## ThCo3 (space group R-3m), (0001) surface
r²SCAN results
work function: 2.77 eV

## GaNbO3 (space group R-3, No. 148)
r²SCAN results
calculated band gap: 1.44 eV

## LaMnAlO4 (space group P2_1/c, No. 14)
r²SCAN+U results
energy of formation: -3.13 eV/atom

## Nd2Tb4O8(O2) (space group C2/m, No. 12)
r²SCAN results
energy of formation: -3.53 eV/atom

## LiYVO4 (space group Pmc2_1, No. 26)
r²SCAN+U results
density: 4.84 g/cm³
energy above competing phases: 122 meV/atom

## CuGaCrO4 (space group C2/c, No. 15)
r²SCAN+U results
volume: 10.2 Å³/atom

## AuTaWTe5 (space group C2/m, No. 12)
r²SCAN+rVV10 results
density: 9.03 g/cm³
energy above competing phases: 91 meV/atom
cohesive energy: 4.27 eV/atom
states at Fermi level: 0.27 per eV per atom

## Bi4Se5 (space group P-3m1)
r²SCAN+rVV10 results
volume: 29.5 Å³/atom

## NdFeTe3 (space group P4/nmm, No. 129)
r²SCAN+rVV10 results
energy of formation: -0.85 eV/atom

## BaSr3Ti2Tc2O12 (space group P4/mmm, No. 123)
r²SCAN results
energy of formation: -2.94 eV/atom

## (011)-oriented Na2Se2O7 surface (space group Pnma, No. 62)
r²SCAN results
ionization energy: 7.79 eV

## Ga2TiO4Se (space group P1)
r²SCAN+U+rVV10 results
net moment: 0.00 μB/atom

## Tl2BeSnTe4 (space group I-42m), (110) surface
r²SCAN+rVV10 results
surface energy: 0.30 J/m2

## AcZr5Ga3 (space group Immm, No. 71)
r²SCAN results
volume: 22.8 Å³/atom

## half-Heusler LiMgP
r²SCAN results
bulk modulus: 57 GPa

## Cs2Cr3Se4 (space group Cm, No. 8)
r²SCAN results
energy of formation: -0.99 eV/atom